Computed values

| crystal | case | method | remark | result |
|---|---|---|---|---|
| gallium zinc oxide (amorphous, 5 Ga per 1 Zn) | O atom (bonded to 3 Ga; to 4 Ga without the defect; 3.05 Å from the defect) at an O vacancy (charge +2; the missing O was bonded to 3 Ga; nearest metals Ga at 1.6 Å, Ga at 2.2 Å, Ga at 2.6 Å, Ga at 3.3 Å and Ga at 3.4 Å) | HSE06 on r²SCAN geometries | such values missed their lab check; a learned potential made the glass; includes a lasting rearrangement of the glass; the sign means little, as η is near 1 | C_Q(¹⁷O) -4.54 MHz |
| amorphous oxide with a metal composition of In:Ga:Zn = 3:2:1 | O atom (bonded to 2 In and 1 Zn at 1.94 to 2.08 Å), melt-quench model no. 4, without defects | LAK on r²SCAN geometries | such values missed their lab check; a learned potential made the glass | C_Q(¹⁷O) 5.42 MHz |
| gallium zinc oxide (amorphous, 2 Ga per 1 Zn) | O atom (bonded to 1 Ga and 2 Zn; 3.01 Å from the defect) at an O vacancy with one H 2.0 Å away (charge -1; as H on metal; the missing O was bonded to 2 Ga and 2 Zn; the metals nearest to the vacant site are Ga at 1.5 Å, Zn at 1.6 Å, Ga at 2.0 Å, Zn at 2.7 Å and Zn at 2.8 Å) | HSE06 on r²SCAN geometries | such values missed their lab check; a learned potential made the glass; metals trap two of the electrons | C_Q(¹⁷O) 5.88 MHz |
| indium zinc oxide (amorphous, 1 In per 2 Zn) | O atom (bonded to 2 In and 1 Zn; 3.53 Å from the defect) at an O vacancy (charge +2; the missing O was bonded to 1 In and 3 Zn; nearest metals Zn at 2.1 Å, Zn at 2.3 Å, In at 2.6 Å, Zn at 2.9 Å and Zn at 2.9 Å) | LAK on r²SCAN geometries | such values missed their lab check; a learned potential made the glass | C_Q(¹⁷O) 4.48 MHz |
| amorphous InGaZnO4 | O atom (bonded to 1 In, 1 Ga and 1 Zn; to 1 In, 2 Ga and 1 Zn without the defect; 2.70 Å from the defect) at interstitial H (charge -1; as H on metal; nearest metals Zn at 1.6 Å, In at 1.9 Å, Zn at 2.5 Å, Ga at 3.5 Å and Ga at 3.5 Å) | LAK on r²SCAN geometries | such values missed their lab check; a learned potential made the glass; usually not the lowest form at this charge; the sign means little, as η is near 1 | C_Q(¹⁷O) 3.93 MHz |
| amorphous oxide with a metal composition of In:Ga:Zn = 2:1:2 | O atom (bonded to 1 In, 1 Ga and 1 Zn; 3.22 Å from the defect) at an O vacancy (charge +2; the missing O was bonded to 3 In; nearest metals In at 2.3 Å, In at 2.4 Å, In at 2.5 Å, Zn at 3.2 Å and In at 3.4 Å) | r2SCAN | such values missed their lab check; a learned potential made the glass; includes a lasting rearrangement of the glass | C_Q(¹⁷O) 5.16 MHz; quadrupole asymmetry parameter η 0.22 |
| amorphous In-Ga-Zn oxide (In:Ga:Zn = 2:3:1) | O atom (bonded to 3 Ga; 2.36 Å from the defect) at an O vacancy holding one H (charge -1; as H on metal; the missing O was bonded to 1 In, 2 Ga and 1 Zn; nearest metals Zn at 1.6 Å, Ga at 2.0 Å, Ga at 2.1 Å, In at 2.5 Å and Ga at 2.9 Å) | HSE06 on r²SCAN geometries | such values missed their lab check; a learned potential made the glass; it may ionize in a larger cell; metals trap two of the electrons, and in HSE06 such forms are almost never as stable as charge +1 | C_Q(¹⁷O) 4.70 MHz |
| gallium zinc oxide (amorphous, 1 Ga per 1 Zn) | O atom (bonded to 1 Ga and 2 Zn; 2.85 Å from the defect) at an O vacancy holding two H (charge +2; as one H on metal and a hydroxyl; the missing O was bonded to 2 Ga and 1 Zn; nearest metals Ga at 1.7 Å, Ga at 1.9 Å, Zn at 2.3 Å, Zn at 2.7 Å and Ga at 3.4 Å) | LAK on r²SCAN geometries | such values missed their lab check; a learned potential made the glass | C_Q(¹⁷O) -3.87 MHz |
| indium gallium oxide (amorphous, 3 In per 1 Ga) | O atom (neighbours Ga at 1.86 Å (which has 4 O), In at 2.09 Å (5 O), In at 2.22 Å (5 O); 2.57 Å from the defect) at an O vacancy (charge 0; the missing O was bonded to 3 In and 1 Ga; nearest metals Ga at 1.6 Å, In at 2.0 Å, In at 2.3 Å, In at 2.7 Å and Ga at 3.4 Å) | LAK on r²SCAN geometries | such values missed their lab check; a learned potential made the glass; it may ionize in a larger cell | C_Q(¹⁷O) 4.77 MHz; quadrupole asymmetry parameter η 0.51 |
| amorphous oxide with a metal composition of In:Ga:Zn = 5:1:6 | O atom (bonded to 1 In and 3 Zn at 1.96 to 2.15 Å), melt-quench model no. 6, without defects | LAK on r²SCAN geometries | such values missed their lab check; a learned potential made the glass | C_Q(¹⁷O) -2.18 MHz |
| amorphous In2O3 | O atom (neighbours In at 2.11 Å (which has 6 O), In at 2.13 Å (6 O), In at 2.20 Å (5 O), In at 2.35 Å (6 O); 2.3 Å from the defect) at an O vacancy (charge +2; the missing O was bonded to 4 In; nearest metals In at 2.1 Å, In at 2.3 Å, In at 2.6 Å, In at 2.7 Å and In at 3.3 Å) | LAK on r²SCAN geometries | such values missed their lab check; a learned potential made the glass | C_Q(¹⁷O) 0.52 MHz; quadrupole asymmetry parameter η 0.79 |
| amorphous oxide with a metal composition of In:Ga:Zn = 10:1:1 | O atom (bonded to 4 In; 3.97 Å from the defect) at interstitial H (charge -1; as H on metal; nearest metals In at 1.8 Å, Zn at 2.2 Å, In at 2.8 Å, In at 3.2 Å and In at 3.2 Å) | r2SCAN | such values missed their lab check; a learned potential made the glass; usually not the lowest form at this charge; includes a lasting rearrangement of the glass | C_Q(¹⁷O) -2.23 MHz; quadrupole asymmetry parameter η 0.57 |
| amorphous Ga2O3 | O atom (bonded to 3 Ga; 3.59 Å from the defect) at an O vacancy holding one H (charge +1; as H on metal; the missing O was bonded to 3 Ga; nearest metals Ga at 1.7 Å, Ga at 2.1 Å, Ga at 2.3 Å, Ga at 3.3 Å and Ga at 3.3 Å) | HSE06 on r²SCAN geometries | such values missed their lab check; a learned potential made the glass | C_Q(¹⁷O) 5.92 MHz |
| amorphous In-Ga oxide (In:Ga = 1:2) | O atom (bonded to 1 In and 2 Ga at 1.86 to 2.26 Å), defect-free, quenched sample 3 | LAK on r²SCAN geometries | such values missed their lab check; a learned potential made the glass | C_Q(¹⁷O) 5.10 MHz |
| amorphous oxide with a metal composition of In:Ga:Zn = 1:1:2 | O atom (bonded to 1 In, 2 Ga and 1 Zn; 3.28 Å from the defect) at an O vacancy (charge +2; the missing O was bonded to 2 In and 1 Ga; nearest metals In at 2.3 Å, In at 2.3 Å, Ga at 3.2 Å, Ga at 3.3 Å and Ga at 3.3 Å) | r2SCAN | such values missed their lab check; a learned potential made the glass; includes a lasting rearrangement of the glass | C_Q(¹⁷O) 4.17 MHz; quadrupole asymmetry parameter η 0.47 |
| amorphous oxide with a metal composition of In:Ga:Zn = 1:3:6 | O atom (neighbours Zn at 1.90 Å (which has 4 O), Zn at 1.92 Å (4 O), Zn at 1.96 Å (4 O), Zn at 2.34 Å (4 O); 2.35 Å from the defect) at an O vacancy (charge 0; the missing O was bonded to 1 Ga and 3 Zn; nearest metals Zn at 1.5 Å, Ga at 1.6 Å, Zn at 2.0 Å, Zn at 2.7 Å and Zn at 3.5 Å) | r2SCAN | such values missed their lab check; a learned potential made the glass | C_Q(¹⁷O) 1.66 MHz; quadrupole asymmetry parameter η 0.52 |
| amorphous In-Zn oxide (In:Zn = 5:1) | O atom (bonded to 4 In; 3.44 Å from the defect) at interstitial H (charge -1; as a hydroxyl; nearest metals Zn at 2.5 Å, In at 2.6 Å, In at 2.9 Å, In at 2.9 Å and In at 3.0 Å) | LAK on r²SCAN geometries | such values missed their lab check; a learned potential made the glass; it may ionize in a larger cell; metals trap two of the electrons, and in HSE06 such forms are almost never as stable as charge +1 | C_Q(¹⁷O) -2.64 MHz |
| amorphous In-Ga-Zn oxide (In:Ga:Zn = 2:1:1) | O atom (neighbours Zn at 1.93 Å (which has 4 O), In at 2.14 Å (5 O), In at 2.16 Å (6 O), In at 2.47 Å (5 O); 2.23 Å from the defect) at an O vacancy holding one H (charge -1; as H on metal; the missing O was bonded to 3 In and 1 Zn; nearest metals In at 1.8 Å, In at 2.1 Å, Zn at 2.2 Å, In at 2.3 Å and Ga at 3.2 Å) | HSE06 on r²SCAN geometries | such values missed their lab check; a learned potential made the glass; it may ionize in a larger cell; metals trap two of the electrons, and in HSE06 such forms are almost never as stable as charge +1 | C_Q(¹⁷O) -3.62 MHz; quadrupole asymmetry parameter η 0.80 |
| indium zinc oxide (amorphous, 1 In per 5 Zn) | O atom (bonded to 2 In and 3 Zn; 3.71 Å from the defect) at an O vacancy holding two H (charge +2; as one H on metal and a hydroxyl; the missing O was bonded to 2 In and 2 Zn; nearest metals Zn at 1.8 Å, In at 2.4 Å, In at 2.4 Å, Zn at 2.8 Å and Zn at 3.6 Å) | r2SCAN | such values missed their lab check; a learned potential made the glass | C_Q(¹⁷O) -1.36 MHz; quadrupole asymmetry parameter η 0.83 |
| amorphous oxide with a metal composition of In:Ga:Zn = 2:1:3 | O atom (bonded to 1 In and 2 Zn; to 2 In and 2 Zn without the defect; 3.11 Å from the defect) at an O vacancy with two H 3.6 and 3.9 Å away (charge +2; as one H on metal and a hydroxyl; the missing O was bonded to 1 In and 3 Zn; the metals nearest to the vacant site are Zn at 1.7 Å, Zn at 2.2 Å, Zn at 2.2 Å, In at 2.5 Å and Zn at 3.0 Å) | LAK on r²SCAN geometries | such values missed their lab check; a learned potential made the glass | C_Q(¹⁷O) -3.46 MHz |
| amorphous oxide with a metal composition of In:Ga:Zn = 1:1:4 | O atom (bonded to 1 Ga and 3 Zn; 3.51 Å from the defect) at interstitial H (charge -1; as H on metal; nearest metals Zn at 1.8 Å, Ga at 1.8 Å, Zn at 2.2 Å, Zn at 2.5 Å and Zn at 2.7 Å) | HSE06 on r²SCAN geometries | such values missed their lab check; a learned potential made the glass; usually not the lowest form at this charge | C_Q(¹⁷O) 2.61 MHz |
| gallium zinc oxide (amorphous, 1 Ga per 5 Zn) | O atom (bonded to 4 Zn; 3.19 Å from the defect) at interstitial H (charge +1; as a hydroxyl; nearest metals Zn at 2.4 Å, Zn at 2.5 Å, Zn at 2.6 Å, Zn at 2.8 Å and Zn at 2.8 Å) | HSE06 on r²SCAN geometries | such values missed their lab check; a learned potential made the glass | C_Q(¹⁷O) 1.87 MHz |
| indium gallium oxide (amorphous, 2 In per 1 Ga) | O atom (bonded to 3 In and 1 Ga at 2.09 to 2.29 Å), melt-quench model no. 4, without defects | LAK on r²SCAN geometries | such values missed their lab check; a learned potential made the glass | C_Q(¹⁷O) 2.63 MHz |
| indium gallium oxide (amorphous, 1 In per 1 Ga) | O atom (bonded to 2 In and 2 Ga at 1.88 to 2.45 Å), melt-quench model no. 7, without defects | LAK on r²SCAN geometries | such values missed their lab check; a learned potential made the glass | C_Q(¹⁷O) 2.83 MHz |